Computed values

Compound & Symmetry & Case & Method & Remark & E_vac − EF [eV] \\
\hline
Mg3RhAg2 intermetallic & - & thin film exposing the (101) face, film thickness ~9 Å, plane indexed on the ordered lattice, Zn replacing the outermost Ag atoms & HSE & doubtful & 3.6 \\
rhombohedral KRhSe2 (potassium rhodium selenide) & #166 & (11-20) facet, d_slab = 3.9 Å & GGA-PBEsol & doubtful & 3.7 \\